formula; symmetry; method; result
K8Bi2Se; Immm, orthorhombic; r²SCAN+rVV10; distance to the next valence band 0.01 eV
Au3InAl; P21/m, monoclinic; DFT (r2SCAN); "absorption of a small sphere in water (400 to 700 nm) 12 μm²/μm³; absorption of a small sphere in water (700 to 1350 nm) 2.3 μm²/μm³"
Pd4Au3Pb; I4/mmm, tetragonal; DFT (r2SCAN); states at Fermi level with spin-orbit coupling 0.41 per eV per atom
TlAg2RuCl8; P2/m; r²SCAN+rVV10; formation energy -0.81 eV per atom